Calculated properties

At the r2SCAN level, Al₂As₃BiIn₂ in Pm, #6 shows a mean distance from the Bi site to its 4 nearest neighbours of 2.742 Å.